First-principles data

Calculations on an O vacancy with added 2 Cl near the interface of SiO2 on Si(001) (model 2) (0.8 Å from interface 1 on the Si side) with HSE06 hybrid DFT (remark: one site in one model; one charge is only metastable; includes a wider rearrangement of the stack; this method missed its lab check) yield an E_t − E_v (+2/0), Si of -0.87 eV, an E_t − E_v (+1/0), Si of -1.87 eV and an E_t − E_v (0/-1), Si of 2.72 eV. Calculations on near-interfacial V_O (Cl added) in Si4O5N2/Si(001) (a-Si4O5N2 side of interface 1, d = 0.3 Å) with HSE06 hybrid DFT (remark: one site in one model; its depth differs with its charge; this method missed its lab check) yield an E_t − E_v (+1/0), Si of 0.51 eV. Calculations on interstitial hydrogen near the HfSiO4/Si(001) heterointerface (0.6 Å into the Si from interface 1, the upper (001) face of Si against HfSiO4, bonded to 1 O at charge +1, bonded to 2 Hf at charge -1) with HISS (remark: one site in one model; one charge is only metastable; its depth differs with its charge; the same calculation in HSE06 missed its lab check) yield an E_t − E_v (+1/0), Si of 2.25 eV.